First-principles data

Formula & Space group & Case & Method & Remark & Result \\
\hline
Mg3Ba2H10 & C2/m, no. 12 & - & r2SCAN meta-GGA & - & shear modulus 28 GPa; Young's modulus 69 GPa \\
Cr3AlC2 MAX phase & P63/mmc & - & DFT (PBEsol) & - & largest atomic moment 0.55 μB; magnetisation 0.24 T; size of the spin polarisation at Fermi level 9 %; lead of parallel spins over the best other order 10 meV per magnetic atom \\
VTi4Ge3 & P-31m, no. 162 & - & r2SCAN meta-GGA & - & formation energy -0.71 eV per atom \\
MgBe2Se3 & Cc & - & r2SCAN meta-GGA & - & net magnetic moment 0.00 μB per atom \\
Zn2HgTe2Se & Cmc21, no. 36 & - & evGW0 & - & calculated band gap 1.67 eV \\
TiAsTe & Immm & - & r²SCAN+rVV10 & - & mean linear thermal expansion at 300 K in the full quasi-harmonic approximation by r2SCAN 13.6 10⁻⁶/K; share of the positive part of the expansion at 300 K that modes with a negative Grüneisen parameter cancel, by r2SCAN 0.00 % \\
Ca2PbSiN4 & I-42m & (213) surface & r2SCAN meta-GGA & - & surface energy 0.88 J/m² \\
BeAlH5 & P21 & - & r2SCAN meta-GGA & - & density 1.10 g/cm³; energy above competing phases 13 meV/atom; cohesive energy 2.79 eV/atom \\
Zr2FeCo3 & R-3m & - & r2SCAN meta-GGA & - & net magnetic moment 0.87 μB per atom \\
Cu2CaSe2 & P-3m1, no. 164 & - & HSE06 hybrid DFT & - & calculated band gap 1.87 eV \\
Hf2Ag3F14 & C2/m, no. 12 & - & HSE06 hybrid DFT & - & calculated least direct gap 2.79 eV \\
Ag2HgSiSeS3 & Cm & - & r2SCAN meta-GGA & - & bulk modulus 54 GPa \\
(100) Ta3Ge surface & I-4, no. 82 & - & r2SCAN meta-GGA & - & surface energy 2.64 J/m² \\
CdFeS2O8 & C2/m, no. 12 & - & derived from the RPA on the spins' coupling (on r²SCAN+U's orbitals) & too small to rank the orders & lead of the best antiparallel order over parallel spins by the RPA 0.3 meV per magnetic atom \\
Cr2(PO4)(P2O7) & C2/c & - & HSE06 hybrid DFT & - & calculated band gap 0.52 eV \\
GeTe2O6 & P21/c, no. 14 & - & r2SCAN meta-GGA & - & bulk modulus 39 GPa \\
(10-12) Hf5Ge3 surface & P63/mcm, no. 193 & - & r2SCAN meta-GGA & - & surface energy 1.86 J/m² \\
Cd2Mg2Te3Se & Cm, no. 8 & - & r²SCAN+rVV10 & - & net magnetic moment 0.00 μB per atom \\
Al2Mg2BaN4 & Cm, no. 8 & - & HSE06 hybrid DFT & - & calculated least direct gap 3.57 eV \\
ZnMg2P2 & P3m1, no. 156 & - & derived from r²SCAN and from AFQMC on cohesion (with the RPA's size correction) & - & cohesive energy by AFQMC per volume 0.161 eV/Å³ \\
ordered CoGe0.5Si0.5 & P21, no. 4 & - & r2SCAN meta-GGA & - & density 8.06 g/cm³; energy above competing phases 70 meV/atom; cohesive energy 4.72 eV/atom; states at Fermi level 0.19 per eV per atom \\
SnPb3Te4 & Pm-3m, no. 221 & - & HSE06 hybrid DFT & - & calculated least direct gap 0.36 eV \\
Mn13Ge2 & P-1, no. 2 & - & r²SCAN+DMFT at 600 K with a fixed double counting, paramagnetic & - & paramagnet's gap by DMFT 0.0 eV; largest instantaneous local moment along one axis by DMFT 3.49 μB; paramagnet's largest lasting local moment along one axis by DMFT 3.25 μB \\
Al3Co4Fe & R-3m, no. 166 & - & r2SCAN meta-GGA & - & formation energy -0.43 eV per atom \\